Simulation summary

With HSE06, we obtain for Cd2 P2 Ra1 in P-3m1, No. 164 a calculated E_g^dir of 1.24 eV, a calculated band gap with SOC of 1.20 eV and a calculated minimum vertical band gap in the presence of SOC of 1.20 eV.
Calculations on Se2 Yb1 in P4/nmm, No. 129 with r²SCAN yield a PDOS(E_F) of ytterbium 5d orbitals per eV per atom of Yb of 0.062, a PDOS(E_F) of ytterbium 4f orbitals per eV per atom of Yb of 3.58 and a PDOS(E_F) of selenium 4p orbitals per eV per atom of Se of 0.37.